Calculated properties

formula; space group; functional; remark; lowest optical phonon at the zone centre (negative if imaginary) [cm⁻¹]
Zn2Ca3Sr4; C2/m; SevenNet-l3i5 (machine-learned potential); doubtful: it relaxed to a cell whose proportions differ from the given one's by over 8%; 41.70
Pt5Ru3; P4/mmm; PET-OMat-S (machine-learned potential); -; 45.14
Ti2Rh3; I4/mmm; PBEsol; -; 94.22
CoHfSi2; Cmcm; PET-OMat-S (machine-learned potential); -; 76.85
LaAgAl4Ge2; R-3m; PET-OMat-S (machine-learned potential); -; 36.71
TaTe3; P21/m; rVV10; -; 39.80
ScSe5; Cmcm; rVV10; -; 29.59
Al2CuPtTi2; P-6m2; PBEsol; -; 81.19
SnAg2Au; I-4m2; PBEsol; -; 80.03
ordered In0.4Ga0.6As0.4Sb0.6; Imm2; PBEsol; -; 34.73
SrSbO2Cl; P21/m; PBEsol; -; 68.13
GaCoY; P-62m; SevenNet-0 (machine-learned potential); -; 101.7
ScNb2Si2; P4/mbm; SevenNet-l3i5 (machine-learned potential); -; 127.3
Pt2ZrSr; P4/mmm; PBEsol; -; 73.56
CoIrHfSc; F-43m; PET-OMat-S (machine-learned potential); -; 135.7
Pd3Zr; I4/mmm; LDA; -; 146.6
Nb8Fe; Fmmm; MACE-MPA-0 (machine-learned potential); -; 119.3
ordered In0.25Al0.75As0.75Sb0.25; R3m; PBEsol; -; 41.65
Al3RhIr2Zr3; P-62m; PBEsol; -; 108.5
Sc3Mg5; I4/mmm; MACE-MPA-0 (machine-learned potential); -; 114.9
PtFeHf4; P4/mcc; PET-OMat-S (machine-learned potential); -; 62.46
PbSnSTe; P21/m; PBEsol; -; 34.04
RuSc6P2; P-62m; MACE-MPA-0 (machine-learned potential); -; 86.39
ordered PbSnSe0.5Te1.5; C2/m; PET-MAD-S 1.6 (machine-learned potential); -; -31.31
TiV2Mo; Fm-3m; PBEsol; -; 163.3
KCuTe; P-6m2; SevenNet-l3i5 (machine-learned potential); -; 69.45
Ti6MoCo5; Immm; MACE-MPA-0 (machine-learned potential); -; 111.8
Nb4GeSe8; F-43m; PET-OMat-S (machine-learned potential); -; 32.29
Hf4C3N; P4/mmm; PET-MAD-S 1.6 (machine-learned potential); -; 98.83
MnNi3Zn2; P-3m1; PBEsol; -; 81.26
NbFe4Pt5; P4/mmm; PBEsol; -; 47.08
ZnHg2STe2; P3m1; PET-MAD-S 1.6 (machine-learned potential); -; 17.91